DFT results

[GGA-PBE] WMoO6 in No. 129, neutral O monovacancy (next to 1 W), 32-atom simulation cell (remark: doubtful): total magnetic moment per cell = 0.129 μB, highest spin moment of any atom = 0.034 μB
[GGA-PBEsol] α-quartz silicon(IV) oxide in No. 154, N-for-O substitution, dopant: N, 5.56%: total magnetic moment per cell = 1 μB, highest spin moment of any atom = 0.535 μB